formula	space group	method	result
CaMg3Rh	P2_1/m	r2SCAN	resistivity × MFP, worst axis 20.4 ×10⁻¹⁶ Ω m²
Li8ThO6	R-3	r2SCAN	mean Bader atomic volume of lithium 3.1 Å^3; mean Bader atomic volume of thorium 18.0 Å^3; mean Bader atomic volume of oxygen 18.3 Å^3
C2H2CuN3	P-1	r2SCAN+rVV10	elastic stiffness C44 25.9 GPa; elastic stiffness C55 20.1 GPa; elastic stiffness C66 29.7 GPa; elastic stiffness C14 -1.8 GPa; elastic stiffness C15 9.7 GPa; elastic stiffness C16 -16.0 GPa
PbZnTi2O6	C2/c	r2SCAN	principal EFG component V_zz at the Ti site -2.23 ×10²¹ V/m²; asymmetry parameter of the electric field gradient at Ti 0.17; Ti quadrupolar coupling magnitude 13.3 MHz; position of the highest-frequency peak in the titanium NQR spectrum 2.84 MHz
LiAc2WO6	P2_1/c	r2SCAN+U	effective mass of electrons along the crystallographic b axis 3.5 m_e; electron effective mass in a direction tilted 22 degrees from the perpendicular to the ab plane 4.4 m_e; effective electron mass at 13° to the [10−1] direction 6.8 m_e
strontium iodate	P-1	r2SCAN	effective electron mass at 9° to the [1−10] direction 1.5 m_e; effective electron mass at 6° to the [101] direction 2.5 m_e; effective electron mass at 18° to the [11−1] direction 5.1 m_e
ordered MgTe0.5Se0.5	I-42d	r2SCAN+rVV10	electron effective mass in the ab plane 0.21 m_e; electron effective mass along c 0.21 m_e
C18H16CoN14O2	P-1	r2SCAN+rVV10	m_h* (7° from b*) 15 m_e
CoPd6Zn	P4/mmm	r2SCAN + spin-orbit coupling	Co orbital moment for magnetization along the c axis 0.076 μ_B; orbital moment μ_L of Co for spins parallel to the a axis 0.077 μ_B
ScAm2NbO7	Imma	r2SCAN	effective density of states at the valence band edge at 300 K 3.6e+19 cm⁻³; spacing between the uppermost valence band and the next one of like spin 0.11 eV; energy spacing ΔE between the α- and β-spin valence-band tops 2.17 eV
Nb4RhC2	Cmcm	r2SCAN	width of the photon-energy range with hyperbolic dispersion 0.00 eV; mean interband ε″ (800–2500 nm) 51
CuAlCl5	C2/c	r2SCAN+rVV10	spacing between the uppermost valence band and the next one of like spin 0.00 eV